Calculated properties

Q: What does DFT (LDA) give for the (100) Zn₆S₅Te surface (space group C2) (11.6 Å film)?
A: The E_vac − E_CBM is 3.99 eV.

Task: estimate the DFT (LDA) result for the (010) Hg₃STe₂ surface (space group Cmc2₁) (3.8 Å film).
Answer: E_vac − E_CBM 4.51 eV

Q: What does DFT (PBEsol) give for the (010) Sb₂Se₃ surface (space group P2₁/m) (6.0 Å film)?
A: The E_vac − E_CBM is 4.72 eV.
Measurements on Sb2Se3 (Pnma) find an electron affinity of 4.15 eV.

Q: What does hybrid DFT (HSE06) give for the (100) surface of AgBO2 (space group C2/c) (8.7 Å film)?
A: The E_vac − E_CBM is 4.46 eV.

Task: estimate the DFT (LDA) result for the (100) Mg₂CdS₂Se surface (space group Cmc2₁) (6.2 Å film).
Answer: E_vac − E_CBM 3.63 eV

Q: What does r2SCAN-L give for a slab cut parallel to the (110) plane of Ga₂NP (about 9 Å thick (on the ordered crystal's own axes), with Sb for the outermost P)?
A: The E_vac − E_CBM is 3.70 eV.

Task: estimate the DFT (r2SCAN) result for the (010) Cs₂Al₂P₂S surface (space group C2/m) (7.9 Å film).
Answer: E_vac − E_CBM 1.89 eV

Q: What does hybrid DFT (HSE06) give for the (001) Ba₂NbN₃ surface (space group C2/c) (13.1 Å film)?
A: The E_vac − E_CBM is 1.27 eV.

Task: estimate the DFT (LDA) result for the (101̄0) In₅AlAs₆ surface (space group P31m) (6.4 Å film).
Answer: E_vac − E_CBM 4.48 eV

Q: What does DFT (r2SCAN) give for the (110) surface of InGaNAs (space group Pmc21) (9.9 Å film)?
A: The E_vac − E_CBM is 4.46 eV.

Task: estimate the DFT (r2SCAN) result for the (010) RbAgHgSe₂ surface (space group C2/m) (8.8 Å film).
Answer: E_vac − E_CBM 2.84 eV

Task: estimate the HISS+SOC result for the (010) surface of RbC (space group Pnma) (4.7 Å film).
Answer: E_vac − E_CBM 0.39 eV

Task: estimate the DFT (PBEsol) result for the (110) surface of TlPbBr3 (space group Cmcm) (12.4 Å film).
Answer: E_vac − E_CBM 3.58 eV

Q: What does DFT (PBEsol) give for a 2D sheet of ZrI₂?
A: The E_vac − E_CBM is 3.68 eV.

Task: estimate the hybrid DFT (HSE06) result for a neutral Se-on-S antisite (site 2 of 5) in a sheet of Hf₂SnS₅Se (27-atom cell) (remark: doubtful).
Answer: E_vac − E_CBM 5.25 eV

Q: What does r2SCAN+D3(BJ) give for the (100) Ga₅PAs₄ surface (space group I4̄m2) (4.0 Å film)?
A: The E_vac − E_CBM is 3.57 eV.

Q: What does DFT (r2SCAN) give for the (112̄0) Ga₂PSb surface (space group P3m1) (8.1 Å film)?
A: The E_vac − E_CBM is 3.82 eV.

Task: estimate the HSEsol result for the (110) InCu₃O₂ surface (space group Cmce) (4.6 Å film).
Answer: E_vac − E_CBM 3.35 eV

Task: estimate the DFT (PBEsol) result for the (110) surface of Sr2AuSb (space group Fm-3m) (13.7 Å film).
Answer: E_vac − E_CBM 2.90 eV

Task: estimate the HISS result for the (0001) Cs₂ThI₆ surface (space group P3̄m1) (20.5 Å film).
Answer: E_vac − E_CBM 2.45 eV

Task: estimate the hybrid DFT (HSE06) result for the (112̄0) InAl₃Sb₄ surface (space group R3m) (8.8 Å film).
Answer: E_vac − E_CBM 3.86 eV

Q: What does DFT (r2SCAN) give for the (001) GeSi₄ surface (space group I4₁/amd) (13.7 Å film, hydrogen-capped)?
A: The E_vac − E_CBM is 3.87 eV.

Task: estimate the SG4 result for the (101̄1) Ca₂SF₂ surface (space group P3̄m1) (9.0 Å film).
Answer: E_vac − E_CBM 1.10 eV

Task: estimate the r2SCAN+rVV10 result for the (110) surface of La2Ti2O7 (space group C2/m) (5.8 Å film).
Answer: E_vac − E_CBM 2.12 eV

Task: estimate the HSEsol result for the (100) Cd₄HgSeTe₄ surface (space group Imm2) (4.5 Å film).
Answer: E_vac − E_CBM 3.41 eV

Task: estimate the DFT (PBEsol) result for substitutional Te on the I site in a sheet of RhClI₂ (1 in 16) (remark: doubtful).
Answer: E_vac − E_CBM 5.06 eV

Task: estimate the DFT (r2SCAN) result for the (010) Cd₂HgSeTe₂ surface (space group Cmc2₁) (7.8 Å film).
Answer: E_vac − E_CBM 4.07 eV

Task: estimate the r2SCAN+SOC result for the (112̄0) Ga₃NPSb surface (space group P3m1) (7.5 Å film).
Answer: E_vac − E_CBM 4.32 eV

Q: What does hybrid DFT (HSE06) give for a slab cut parallel to the (100) plane of KAuBr₃ (about 11 Å thick (on the ordered crystal's own axes), with Cl for the outermost Br)?
A: The E_vac − E_CBM is 5.05 eV.

Task: estimate the DFT (PBEsol) result for the (100) Pb₄S₃Se surface (space group Pmmn) (8.4 Å film).
Answer: E_vac − E_CBM 3.46 eV

Q: What does DFT (LDA) give for the (100) K₃OBr surface (space group P4/mbm) (10.9 Å film)?
A: The E_vac − E_CBM is 1.33 eV.

Q: What does DFT (r2SCAN) give for the (100) surface of Ba2UCuO6 (space group I4/m) (8.5 Å film)?
A: The E_vac − E_CBM is 4.00 eV.